Formula  Space group  Case  Theory  Remark  Result
HCOOH* decomposition to CHOH* + O* over Ru(0001) in the presence of coadsorbed ethylcyclopentadienyl (EtCp) at 1.3 nm⁻²  -  in-plane cell area 1.59 nm²  optB88-vdW//rev-vdW-DF2  the same calculation in rev-vdW-DF2 missed its lab check on clean surfaces' barriers  forward barrier E_a,fwd, referenced to the adsorbed reactant 0.61 eV
amorphous In-Ga-Zn oxide (In:Ga:Zn = 2:3:1)  -  O atom (neighbours Ga at 1.86 Å (which has 4 O), Ga at 1.88 Å (3 O), In at 2.27 Å (6 O); 3.26 Å from the defect) at an O vacancy (charge +1; the missing O was bonded to 2 Ga and 1 Zn; nearest metals Ga at 1.8 Å, Zn at 2.1 Å, Ga at 2.2 Å, Zn at 2.8 Å and Ga at 3.2 Å)  HSE06 on r2SCAN geometries  a learned potential made the glass; it may ionize in a larger cell; this form is never the stable one in HSE06  s-projected atomic spin population (PAW sphere) 0.008 electrons; p contribution to the atom's net spin in its projector augmented-wave (PAW) sphere 0.047 electrons
aqueous-phase oxidation of SiF3-GeH3 (a model cluster for SiGe) with H2O2 at the Si-Ge bond  -  3 additional explicit water molecules, 1 M etchant, stepwise oxidation  B3LYP-D4/C-PCM  this method missed its lab check; ωB97M-V's barriers for Ge and SiGe are far above those from measured etch rates  free energy difference at 25 °C between the two points that fix the ωB97M-V barrier (upper minus lower) 44.8 kJ/mol
fluorine substituting for oxygen in amorphous indium gallium zinc oxide (In:Ga:Zn = 3:1:2)  -  O site, d(In–O) = 2.07, 2.13, 2.15 Å in the defect-free cell, E_F = E_CBM, chemical potentials from ½F2 and ½O2  HSE06 (relaxed in HSE06)  a learned potential made the glass; not checked against measurements; one site in one model; the ion has left its site, so it's more like an interstitial near a neutral vacancy  E^f (q = -1) 0.15 eV
gas-phase reaction [LaEt3]2 → 2 LaEt3  -  -  ωB97M-V//PBE0-D3(BJ)  not checked against measurements  ΔH_diss at 298 K 201.3 kJ/mol; ΔG_r at 298 K and 1 bar 145 kJ/mol; ΔG_r at 500 K and 1 bar 107 kJ/mol; ΔG_r at 700 K and 1 bar 70 kJ/mol
gaseous CHI3⁻  -  doublet, anion of: triiodomethane  ωB97X-D3(BJ)  -  min. Hirshfeld spin on one I atom 0.10; maximum Hirshfeld atomic spin population for I 0.38
gaseous Ta(NMe2)2  -  name: bis(dimethylamido)tantalum  r2SCAN-D4//ωB97X-D3(BJ)  -  quartet–doublet electronic energy gap (E_Q − E_D) 0.04 eV
non-crystalline InGaZnO4  -  O atom (neighbours Zn at 1.94 Å (which has 4 O), Zn at 1.95 Å (4 O), In at 2.11 Å (5 O), Zn at 2.33 Å (5 O)), defect-free, melt-quenched sample 1, broadened by 1 eV, energy scale aligned to the experimental peak of ZnO  LAK with a full core hole on r2SCAN geometries  not checked against measurements; a learned potential made the glass  maximum cross-section σ_max of the 1st of 2 O K-edge absorption peaks 1.08 Mb; oxygen K-edge photoabsorption cross section at peak 2 of 2 0.44 Mb
bare, unpassivated (001) surface of the C54 polymorph of TiSi2  -  F atom (bonded to Si; one of 2 alike) of intact adsorbed SiF4, surface coverage 0.64 nm⁻²  RPBE ΔSCF on r2SCAN+rVV10 geometries  its lab check passed, but had no case like this; the thin slab distorts; the surface is metastable, as it has a lower form; a bond of the surface opens  F 1s core-level binding energy relative to E_F (calibrated against one experimental peak) 686.36 eV
non-crystalline In-Ga oxide of metal composition In:Ga = 1:5  -  nearest metal to an H on metal at an O vacancy holding two H (charge 0)  LAK ΔSCF on r2SCAN geometries  not checked against measurements; a learned potential made the glass  mean shift in Ga 2p core-electron binding energy (ΔCEBE) across 4 sites where the atom is gallium, measured from that element's average in the defect-free film -0.47 eV; lowest Ga 2p chemical shift from the mean gallium binding energy in the defect-free film (4 sites where the atom is gallium) -0.64 eV; E_b(Ga 2p, highest of 4 Ga sites) − E_b(Ga 2p, defect-free film mean) -0.34 eV; 1σ of the Ga 2p CLS (N = 4 sites with Ga as that atom) 0.13 eV
4H-silicon carbide  P63mc  F-for-C substitution, 4H polytype, hexagonal (h) C site, neutral, 1 unpaired electron, F relaxed off the site  DFT (PBEsol)  from a small supercell, whose images affect the defect strongly; rough, as an atom is too loosely held to be harmonic  on-site force constant of F along the softest direction 1.8 eV/Å²; on-site force constant of F along the intermediate principal axis 5.0 eV/Å²; on-site IFC of F (stiffest axis) 13.0 eV/Å²
nitrogen substituting for oxygen in amorphous indium gallium zinc oxide (In:Ga:Zn = 2:1:1)  -  charge +1, as N bonded to an O, with O bonded to Zn at 1.91 Å, In at 2.28 Å, In at 2.33 Å, and N bonded to In at 2.16 Å, In at 2.18 Å, In at 2.20 Å  DFT (r2SCAN)  a learned potential made the glass  interatomic distance of the O–N bond 1.555 Å; harmonic wavenumber of the highest localised defect vibration (host immobilised) 776 cm^-1; Bader partial charge on that oxygen -0.92 e; Bader partial charge on that nitrogen -0.92 e